{"formula": "CsTaN2", "sg": "I-42d", "xc": "r²SCAN", "formation energy [eV/atom]": -1.13}
{"formula": "Ni2PtIn", "sg": "I4/mmm", "xc": "r²SCAN", "states at the Fermi level per eV per atom of its element (Ni 3d)": 0.88, "states at the Fermi level per eV per atom of its element (Pt 5d)": 0.64, "states at the Fermi level per eV per atom of its element (In 5s)": 0.032, "states at the Fermi level per eV per atom of its element (In 5p)": 0.20}
{"formula": "CaAgP", "sg": "Pnma", "xc": "HSE06", "computed least direct gap [eV]": 0.88, "computed band gap with spin-orbit coupling [eV]": 0.87}
{"formula": "C11H11BrN2O2S", "sg": "P-1", "xc": "r²SCAN+rVV10 shifted to the HSE06 gap", "onset of direct absorption at 1 per μm [eV]": 3.83, "computed onset above band gap [eV]": 0.03, "onset of direct absorption at 10 per μm [eV]": 3.98, "direct absorption at 589 nm [per μm]": 0.00, "efficiency of an ideal solar cell 0.5 μm thick by direct absorption [%]": 0.2}
{"formula": "AgMn2S4", "sg": "Fd-3m", "xc": "r²SCAN", "wavelength (dip in reflectance) [nm]": 590, "reflectance (dip in reflectance) [%]": 26}
{"formula": "MgAu2Zn", "sg": "P4/mmm", "xc": "r²SCAN", "elastic constant (C11) [GPa]": 123, "elastic constant (C12) [GPa]": 102, "elastic constant (C13) [GPa]": 105, "elastic constant (C33) [GPa]": 119, "elastic constant (C44) [GPa]": 55.2, "elastic constant (C66) [GPa]": 60.5}
{"formula": "InGeSe", "sg": "R-3m", "xc": "r²SCAN+rVV10", "mean electron effective mass [m_e]": 0.07}
{"formula": "K3USi2O8", "sg": "P-3m1", "xc": "r²SCAN+U", "net magnetic moment [μB/atom]": 0.07}
{"formula": "LaRhPt2Ga4", "sg": "R-3m", "xc": "r²SCAN", "formation energy [eV/atom]": -0.81}
{"formula": "Zn4MnO5", "sg": "Cm", "xc": "r²SCAN+U", "electron density of states mass [m_e]": 0.22, "effective density of conduction states at 300 K [per cm³]": 2.6e+18, "distance to the next conduction band of its spin [eV]": 1.66, "hole mass [m_e]": 5.0, "hole density of states mass [m_e]": 6.5, "effective density of valence states at 300 K [per cm³]": 4.2e+20}
{"formula": "Rb3U3VS8", "sg": "R-3m", "xc": "r²SCAN+rVV10", "mean Bader charge (Rb) [e]": 0.81, "mean Bader charge (U) [e]": 2.03, "mean Bader charge (V) [e]": 1.38, "mean Bader charge (S) [e]": -1.24}
{"formula": "Pt3Al2", "sg": "I4/mmm", "xc": "r²SCAN", "plasma frequency [eV]": 6.74, "rms Fermi velocity [×10⁵ m/s]": 9.02, "resistivity times mean free path [×10⁻¹⁶ Ω m²]": 9.97, "lowest plasma frequency [eV]": 5.47, "highest plasma frequency [eV]": 7.30, "resistivity times mean free path along best axis [×10⁻¹⁶ Ω m²]": 8.44}